Computed values

- LiRh4S8 [P-3m1, No. 164]: r2SCAN formation energy -0.6 eV/atom
- Sn6As2Te3 [R-3m, No. 166]: r²SCAN+rVV10 formation energy -0.2 eV/atom
- MoTe3 [Cmcm]: rev-vdW-DF2 formation energy -0.1 eV/atom
- Ni3InGaSe2 [R-3m, No. 166]: r2SCAN formation energy -0.3 eV/atom